First-principles data

| formula | symmetry | case | method | remark | E_f [eV/atom] |
|---|---|---|---|---|---|
| K2ClI | R-3m | - | DFT-LDA | - | -1.92 |
| Ba2NiMoSe6 | Fm-3m | - | GGA-PBEsol | - | -0.83 |
| WNbSe2Te2 | P3m1 | - | optB88-vdW | doubtful: it includes the strain energy of another functional's geometry | -0.41 |
| Sn2SiGeO8 | Pmmn | - | DFT-LDA | doubtful: it includes the strain energy of another functional's geometry | -2.14 |
| ZrMoSi2 | Pmm2 | - | SCAN | - | -0.31 |
| Sr2Mn2O5 | P4/mmm | started as Cmmm | SCAN | not the ground state; doubtful: it includes the strain energy of another functional's geometry | -2.64 |
| L21 Co2NiGe | - | - | GGA-PBE | - | -0.06 |
| TiNbAl4 | F222 | - | PET-OMat-S (machine-learned potential) | - | -0.19 |